hexagonal ordered Hf0.5Zr0.5CuGa (P-6m2), -1% strain applied along the [0001] axis by DFT-HSE06 => DOS near E_F (about ±0.4 eV) 0.514 states/eV per atom, E(ε) − E(0) 0.682 meV/atom, σ (uniaxial, tension positive) -0.907 GPa
monoclinic IrPtCo6Si4 (Pm) by DFT-PBEsol => DOS near E_F (about ±0.4 eV) 0.843 states/eV per atom, spin polarization near E_F -12.69 %, maximum atom-resolved spin moment 0.646 μ_B
Zr3PdSi3 (C2/m), +3% biaxial strain in the (001) plane by DFT-PBEsol => DOS near E_F (about ±0.4 eV) 0.468 states/eV per atom, E(ε) − E(0) 26.59 meV/atom, average of the two in-plane principal stresses (tension taken as positive) 8.006 GPa
monoclinic ordered W0.5Mo0.5P1.25As0.75 (Cm), P = 6 GPa by DFT-r2SCAN => DOS near E_F (about ±0.4 eV) 0.184 states/eV per atom
HfNb5WN7 (I4mm) by DFT-PBEsol => DOS near E_F (about ±0.4 eV) 0.389 states/eV per atom
tetragonal LaMnAl6 (P4/mmm), ferromagnetic (001) planes stacked antiferromagnetically by r2SCAN+rVV10 => DOS near E_F (about ±0.4 eV) 0.350 states/eV per atom, maximum atom-resolved spin moment 3.046 μ_B
tetragonal FeRh2Al (P4/mmm), 120° spin spiral by DFT (LDA) => DOS near E_F (about ±0.4 eV) 0.913 states/eV per atom, maximum atom-resolved spin moment 3.128 μ_B, energy difference E − E(ferromagnetic start) 99.02 meV per Fe atom
tetragonal FeZrF6 (P4/mmm), P4/mmm atomic arrangement with 33% mixed pairs by DFT-PBEsol => DOS near E_F (about ±0.4 eV) 0.401 states/eV per atom, spin polarization near E_F -78.06 %, maximum atom-resolved spin moment 3.621 μ_B, energy difference ΔE with respect to the Fm-3m ordered configuration 143.4 meV/atom
Ti3TaAl2N2 (P-3m1), -1.5% uniaxial strain along [11-20] by MS1 => DOS near E_F (about ±0.4 eV) 0.355 states/eV per atom
trigonal ZrSnSe2Te2 (P-3m1) by rev-vdW-DF2 => DOS near E_F (about ±0.4 eV) 0.358 states/eV per atom
monoclinic Nb8Ni3Ru (C2/m) by DFT-PBEsol => DOS near E_F (about ±0.4 eV) 0.979 states/eV per atom, Hill-averaged shear modulus G_H 50.58 GPa, Hill-averaged Young's modulus 140.1 GPa, Poisson's ratio (Hill) 0.385, longitudinal sound velocity v_l (polycrystalline) 5.429 km s⁻¹, polycrystalline transverse sound velocity 2.349 km s⁻¹
monoclinic TiMoTaC3 (C2/m) by MS-PBEl => DOS near E_F (about ±0.4 eV) 0.377 states/eV per atom
Heusler Ni2MnSb (Fm-3m) by DFT-PBEsol => DOS near E_F (about ±0.4 eV) 0.571 states/eV per atom, spin polarization near E_F -10.32 %, maximum atom-resolved spin moment 3.448 μ_B
UAs2 (Pnma), +2.4% biaxial strain in the (100) plane by DFT-r2SCAN => DOS near E_F (about ±0.4 eV) 0.728 states/eV per atom, spin polarization near E_F 83.03 %, maximum atom-resolved spin moment 2.042 μ_B; vs experiment: unstrained UAs2 (tetragonal, P4/nmm): ordered moment 1.6 μB (for U, neutron diffraction)
VCrB4 (Pmma) by DFT-r2SCAN => DOS near E_F (about ±0.4 eV) 0.357 states/eV per atom, spin polarization near E_F 18.09 %, Hill-averaged shear modulus G_H 226.2 GPa, Hill-averaged Young's modulus 525.4 GPa, maximum atom-resolved spin moment 2.100 μ_B, Poisson's ratio (Hill) 0.161
MnFeIr2Co2In2 (P-4m2), P-4m2 order with 67% unlike pairs by DFT-r2SCAN => DOS near E_F (about ±0.4 eV) 0.638 states/eV per atom, spin polarization near E_F -26.19 %, maximum atom-resolved spin moment 3.770 μ_B, ΔE relative to the P-4m2 ordered structure (100% unlike pairs) 60.97 meV/atom
rhombohedral Zn2SbTi3O8 (R-3m), ε_biax = +1% in the (10-10) plane by DFT-r2SCAN => DOS near E_F (about ±0.4 eV) 0.360 states/eV per atom, E(ε) − E(0) 1.934 meV/atom, average of the two in-plane principal stresses (tension taken as positive) 2.609 GPa
Zr2VAl3 (R-3m), spins alternating (10-11) planes by DFT (LDA) => DOS near E_F (about ±0.4 eV) 0.903 states/eV per atom, maximum atom-resolved spin moment 0.000 μ_B
tetragonal Fe6Cu3PdNi2 (P4/mmm), ε_biax = -0.75% in the (001) plane by DFT-HSE06 => DOS near E_F (about ±0.4 eV) 0.409 states/eV per atom, spin polarization near E_F -47.32 %, maximum atom-resolved spin moment 3.238 μ_B
orthorhombic FeCoMn (Pnma) by DFT-r2SCAN => DOS near E_F (about ±0.4 eV) 1.162 states/eV per atom, Hill-averaged shear modulus G_H 183.4 GPa, Hill-averaged Young's modulus 460.4 GPa, Poisson's ratio (Hill) 0.255, longitudinal sound velocity v_l (polycrystalline) 7.709 km s⁻¹, polycrystalline transverse sound velocity 4.420 km s⁻¹
monoclinic Fe2As2O7 (P2_1/c) by DFT (LDA) => DOS near E_F (about ±0.4 eV) 0.484 states/eV per atom, spin polarization near E_F -96.59 %, maximum atom-resolved spin moment 3.503 μ_B
monoclinic Ge3Bi6SbAs2 (C2/m), in the unit cell of Sn3Bi6SbAs2 by DFT-r2SCAN => DOS near E_F (about ±0.4 eV) 0.554 states/eV per atom
orthorhombic CoAl2SO8 (Cmmm), ε_biax = -0.8% in the (001) plane by DFT-PBEsol => DOS near E_F (about ±0.4 eV) 0.234 states/eV per atom, spin polarization near E_F -60.05 %, maximum atom-resolved spin moment 0.670 μ_B, E(ε) − E(0) 1.598 meV/atom, average of the two in-plane principal stresses (tension taken as positive) -3.517 GPa
tetragonal Pt3Ge (I4/mcm), P = 9 GPa by DFT (LDA) (remark: doubtful: the average over energy may be far from the value at the Fermi level itself, and can even change the other way) => DOS near E_F (about ±0.4 eV) 0.345 states/eV per atom
orthorhombic MnCo2Al2Ga2 (F222) by DFT-r2SCAN (remark: doubtful) => DOS near E_F (about ±0.4 eV) 0.436 states/eV per atom, spin polarization near E_F -5.00 %, maximum atom-resolved spin moment 2.820 μ_B
FeNi7B4 (Cmm2), +3% shear strain between [001] and [010] by AM05 => DOS near E_F (about ±0.4 eV) 0.707 states/eV per atom, spin polarization near E_F -10.96 %, maximum atom-resolved spin moment 1.612 μ_B
NbCrTi4Si2C8 (Pm) by DFT-PBEsol => DOS near E_F (about ±0.4 eV) 0.358 states/eV per atom, spin polarization near E_F 17.25 %, maximum atom-resolved spin moment 1.109 μ_B
monoclinic TaSn2Pt2Se10 (C2/m) by r2SCAN+D3(BJ) => DOS near E_F (about ±0.4 eV) 0.290 states/eV per atom
rhombohedral Ti3MoSi4C8 (R3m), P = 1.5 GPa by DFT-PBEsol => DOS near E_F (about ±0.4 eV) 0.233 states/eV per atom
FePtNi14 (Amm2) by DFT-PBEsol => DOS near E_F (about ±0.4 eV) 1.436 states/eV per atom, spin polarization near E_F -60.39 %, maximum atom-resolved spin moment 2.760 μ_B
tetragonal Mn3Co4Ge (P4/mmm) by DFT-r2SCAN => DOS near E_F (about ±0.4 eV) 0.688 states/eV per atom, spin polarization near E_F 39.42 %, maximum atom-resolved spin moment 3.333 μ_B, energy difference ΔE with respect to the I4/mmm ordered configuration 28.95 meV/atom
tetragonal Sr3Ru2O7 (I4/mmm) by DFT-HSE06 => DOS near E_F (about ±0.4 eV) 0.170 states/eV per atom, spin polarization near E_F -96.64 %, maximum atom-resolved spin moment 1.255 μ_B